DFT results

[HSE06 on r²SCAN geometries] amorphous In-Zn oxide (In:Zn = 1:2), O atom (bonded to 2 In and 2 Zn; 3.06 Å from the defect) at an O vacancy (charge 0; the missing O was bonded to 1 In and 2 Zn; nearest metals Zn at 1.6 Å, Zn at 1.6 Å, In at 1.9 Å, Zn at 3.3 Å and Zn at 3.4 Å) (remark: such values missed their lab check; a learned potential made the glass): nuclear quadrupole coupling constant C_Q of ¹⁷O = -2.43 MHz
[HSE06 on r²SCAN geometries] amorphous oxide of Ga and Zn in the atomic ratio 1:1, O atom (bonded to 2 Ga and 2 Zn; 3.34 Å from the defect) at an O vacancy holding one H (charge +1; as H on metal; the missing O was bonded to 2 Ga and 1 Zn; nearest metals Zn at 1.9 Å, Ga at 2.0 Å, Ga at 3.1 Å, Zn at 3.3 Å and Zn at 3.5 Å) (remark: such values missed their lab check; a learned potential made the glass; the sign means little, as η is near 1): nuclear quadrupole coupling constant C_Q of ¹⁷O = -2.68 MHz
[LAK on r²SCAN geometries] non-crystalline In–Ga–Zn oxide with [In]:[Ga]:[Zn] = 2:3:1, O atom (bonded to 1 In and 2 Ga; 3.42 Å from the defect) at an O vacancy (charge +2; the missing O was bonded to 1 In and 2 Ga; nearest metals In at 2.0 Å, Ga at 2.3 Å, Ga at 2.5 Å, Ga at 3.5 Å and Ga at 3.7 Å) (remark: such values missed their lab check; a learned potential made the glass; includes a lasting rearrangement of the glass): nuclear quadrupole coupling constant C_Q of ¹⁷O = 5.53 MHz
[r²SCAN with semicore states] amorphous oxide of In and Ga in the atomic ratio 1:5, O atom (bonded to 3 Ga at 1.88 to 1.95 Å) (the higher in coupling of 2 such), non-defective cell, melt-quench realization 8 (remark: such values missed their lab check; a learned potential made the glass): nuclear quadrupole coupling constant C_Q of ¹⁷O = 5.72 MHz
[HSE06 on r²SCAN geometries] non-crystalline In–Ga–Zn oxide with [In]:[Ga]:[Zn] = 1:1:2, O atom (bonded to 2 In and 1 Ga; 3.56 Å from the defect) at an O vacancy holding one H (charge -1; as H on metal; the missing O was bonded to 1 In, 1 Ga and 2 Zn; nearest metals In at 1.6 Å, Ga at 1.6 Å, Zn at 2.5 Å, Ga at 2.9 Å and Zn at 2.9 Å) (remark: such values missed their lab check; a learned potential made the glass; metals trap two of the electrons, and in HSE06 such forms are almost never as stable as charge +1; the sign means little, as η is near 1): nuclear quadrupole coupling constant C_Q of ¹⁷O = 4.38 MHz
[LAK on r²SCAN geometries] amorphous oxide of In and Zn in the atomic ratio 1:5, O atom (bonded to 1 In and 3 Zn; 3.03 Å from the defect) at an O vacancy (charge 0; the missing O was bonded to 2 In and 2 Zn; nearest metals In at 1.2 Å, Zn at 2.0 Å, In at 2.5 Å, Zn at 2.7 Å and Zn at 3.6 Å) (remark: such values missed their lab check; a learned potential made the glass): nuclear quadrupole coupling constant C_Q of ¹⁷O = 1.98 MHz
[LAK on r²SCAN geometries] amorphous oxide of Ga and Zn in the atomic ratio 5:1, O atom (bonded to 3 Ga; 3.67 Å from the defect) at interstitial H (charge -1; as a hydroxyl; nearest metals Ga at 2.5 Å, Ga at 2.5 Å, Ga at 2.5 Å, Zn at 2.6 Å and Ga at 3.2 Å) (remark: such values missed their lab check; a learned potential made the glass; metals trap two of the electrons): nuclear quadrupole coupling constant C_Q of ¹⁷O = 4.51 MHz
[r²SCAN with semicore states] amorphous oxide of In and Ga in the atomic ratio 1:1, O atom (bonded to 3 Ga at 1.86 to 1.91 Å), non-defective cell, melt-quench realization 5 (remark: such values missed their lab check; a learned potential made the glass): nuclear quadrupole coupling constant C_Q of ¹⁷O = 6.11 MHz
[HSE06 on r²SCAN geometries] non-crystalline In–Ga–Zn oxide with [In]:[Ga]:[Zn] = 1:4:1, O atom (bonded to 3 Ga; 3.40 Å from the defect) at an O vacancy (charge 0; the missing O was bonded to 1 In and 2 Ga; nearest metals Ga at 1.8 Å, In at 1.8 Å, Ga at 2.6 Å, Ga at 3.3 Å and Ga at 3.3 Å) (remark: such values missed their lab check; a learned potential made the glass): nuclear quadrupole coupling constant C_Q of ¹⁷O = 4.24 MHz
[r²SCAN with semicore states] amorphous oxide of Ga and Zn in the atomic ratio 1:2, O atom (bonded to 1 Ga and 2 Zn at 1.80 to 1.95 Å), non-defective cell, melt-quench realization 6 (remark: such values missed their lab check; a learned potential made the glass): nuclear quadrupole coupling constant C_Q of ¹⁷O = 4.07 MHz
[r2SCAN] amorphous oxide of In and Ga in the atomic ratio 2:1, O atom (bonded to 3 In and 1 Ga; 2.47 Å from the defect) at an O vacancy holding one H (charge +1; as H on metal; the missing O was bonded to 2 In and 1 Ga; nearest metals Ga at 2.0 Å, In at 2.1 Å, In at 2.2 Å, In at 3.4 Å and In at 3.6 Å) (remark: such values missed their lab check; a learned potential made the glass; includes a lasting rearrangement of the glass): nuclear quadrupole coupling constant C_Q of ¹⁷O = -1.91 MHz, quadrupolar asymmetry parameter η_Q = 0.85
[LAK on r²SCAN geometries] amorphous oxide of Ga and Zn in the atomic ratio 2:1, O atom (bonded to 1 Ga and 2 Zn at 1.84 to 1.93 Å), non-defective cell, melt-quench realization 8 (remark: such values missed their lab check; a learned potential made the glass): nuclear quadrupole coupling constant C_Q of ¹⁷O = 4.66 MHz
[r2SCAN] amorphous Ga-Zn oxide (Ga:Zn = 1:5), O atom (bonded to 4 Zn; 2.89 Å from the defect) at an O vacancy (charge 0; the missing O was bonded to 1 Ga and 2 Zn; nearest metals Ga at 1.5 Å, Zn at 1.5 Å, Zn at 1.8 Å, Ga at 3.1 Å and Zn at 3.2 Å) (remark: such values missed their lab check; a learned potential made the glass): nuclear quadrupole coupling constant C_Q of ¹⁷O = 3.25 MHz, quadrupolar asymmetry parameter η_Q = 0.27
[r2SCAN] non-crystalline In–Ga–Zn oxide with [In]:[Ga]:[Zn] = 3:1:2, O atom (bonded to 1 In, 1 Ga and 1 Zn; 3.26 Å from the defect) at interstitial H (charge -1; as a hydroxyl; nearest metals Zn at 2.4 Å, Zn at 2.5 Å, Ga at 2.9 Å, Ga at 3.2 Å and In at 3.3 Å) (remark: such values missed their lab check; a learned potential made the glass; it may ionize in a larger cell; metals trap two of the electrons, and in HSE06 such forms are almost never as stable as charge +1; includes a lasting rearrangement of the glass): nuclear quadrupole coupling constant C_Q of ¹⁷O = 4.95 MHz, quadrupolar asymmetry parameter η_Q = 0.35
[r2SCAN] a-InGaZnO4 model prepared by cooling at 3 K/ps, O atom (bonded to 1 In, 1 Ga and 2 Zn; 3.68 Å from the defect) at an O vacancy holding one H (charge -1; as H on metal; the missing O was bonded to 1 In, 1 Ga and 2 Zn; nearest metals Zn at 1.3 Å, Ga at 1.9 Å, Zn at 1.9 Å, In at 2.6 Å and Ga at 3.2 Å) (remark: such values missed their lab check; a learned potential made the glass; it may ionize in a larger cell; metals trap two of the electrons, and in HSE06 such forms are almost never as stable as charge +1): nuclear quadrupole coupling constant C_Q of ¹⁷O = -3.86 MHz, quadrupolar asymmetry parameter η_Q = 0.43
[r²SCAN with semicore states] non-crystalline In–Ga–Zn oxide with [In]:[Ga]:[Zn] = 5:1:3, O atom (bonded to 3 In and 1 Zn at 2.07 to 2.29 Å), non-defective cell, melt-quench realization 6 (remark: such values missed their lab check; a learned potential made the glass): nuclear quadrupole coupling constant C_Q of ¹⁷O = 3.78 MHz
[LAK on r²SCAN geometries] non-crystalline In–Ga–Zn oxide with [In]:[Ga]:[Zn] = 3:2:1, O atom (bonded to 2 In and 2 Zn; 3.49 Å from the defect) at an O vacancy (charge 0; the missing O was bonded to 1 In, 1 Ga and 1 Zn; nearest metals Zn at 1.5 Å, Ga at 1.7 Å, In at 2.5 Å, In at 3.1 Å and Ga at 3.4 Å) (remark: such values missed their lab check; a learned potential made the glass): nuclear quadrupole coupling constant C_Q of ¹⁷O = 2.44 MHz
[LAK on r²SCAN geometries] amorphous oxide of In and Zn in the atomic ratio 2:1, O atom (bonded to 4 In at 2.08 to 2.29 Å), non-defective cell, melt-quench realization 3 (remark: such values missed their lab check; a learned potential made the glass): nuclear quadrupole coupling constant C_Q of ¹⁷O = 2.44 MHz
[HSE06 on r²SCAN geometries] amorphous oxide of In and Ga in the atomic ratio 3:1, O atom (bonded to 3 In and 1 Ga; 3.56 Å from the defect) at an O vacancy (charge 0; the missing O was bonded to 3 In and 1 Ga; nearest metals Ga at 1.6 Å, In at 2.0 Å, In at 2.3 Å, In at 2.7 Å and Ga at 3.4 Å) (remark: such values missed their lab check; a learned potential made the glass; it may ionize in a larger cell): nuclear quadrupole coupling constant C_Q of ¹⁷O = 2.67 MHz
[r2SCAN] non-crystalline In–Ga–Zn oxide with [In]:[Ga]:[Zn] = 10:1:1, O atom (bonded to 2 In and 1 Ga; 2.89 Å from the defect) at an O vacancy with one H 2.6 Å away (charge -1; as H on metal; the missing O was bonded to 3 In; the metals nearest to the vacant site are In at 1.9 Å, In at 2.2 Å, In at 2.3 Å, In at 2.9 Å and Zn at 3.2 Å) (remark: such values missed their lab check; a learned potential made the glass; it may ionize in a larger cell; metals trap two of the electrons, and in HSE06 such forms are almost never as stable as charge +1): nuclear quadrupole coupling constant C_Q of ¹⁷O = 3.70 MHz, quadrupolar asymmetry parameter η_Q = 0.69
[r2SCAN] amorphous In-Ga oxide (In:Ga = 1:2), O atom (bonded to 1 In and 2 Ga; 3.30 Å from the defect) at an O vacancy holding one H (charge +1; as H on metal; the missing O was bonded to 3 Ga; nearest metals Ga at 1.9 Å, Ga at 1.9 Å, Ga at 2.6 Å, In at 3.2 Å and Ga at 3.3 Å) (remark: such values missed their lab check; a learned potential made the glass): nuclear quadrupole coupling constant C_Q of ¹⁷O = 5.26 MHz, quadrupolar asymmetry parameter η_Q = 0.45
[r²SCAN with semicore states] Ga2O3 with an amorphous structure, O atom (bonded to 3 Ga at 1.79 to 1.99 Å) (the higher in coupling of 2 such), non-defective cell, melt-quench realization 6 (remark: such values missed their lab check; a learned potential made the glass): nuclear quadrupole coupling constant C_Q of ¹⁷O = 5.72 MHz
[HSE06 on r²SCAN geometries] amorphous In-Zn oxide (In:Zn = 1:3), O atom (neighbours Zn at 1.84 Å (which has 4 O), Zn at 1.84 Å (4 O), In at 2.11 Å (4 O); H at 2.26 Å; 2.26 Å from the defect) at an O vacancy with one H 4.1 Å away (charge -1; as H on metal; the missing O was bonded to 1 In and 3 Zn; the metals nearest to the vacant site are In at 1.4 Å, Zn at 1.8 Å, Zn at 2.1 Å, Zn at 2.7 Å and Zn at 3.3 Å) (remark: such values missed their lab check; a learned potential made the glass; it may ionize in a larger cell; metals trap two of the electrons, and in HSE06 such forms are almost never as stable as charge +1): nuclear quadrupole coupling constant C_Q of ¹⁷O = 5.96 MHz, quadrupolar asymmetry parameter η_Q = 0.22
[LAK on r²SCAN geometries] amorphous In-Ga-Zn oxide (In:Ga:Zn = 2:1:3), O atom (bonded to 1 In, 2 Ga and 1 Zn at 1.83 to 2.40 Å), defect-free, quenched sample 6 (remark: such values missed their lab check; a learned potential made the glass): nuclear quadrupole coupling constant C_Q of ¹⁷O = 3.03 MHz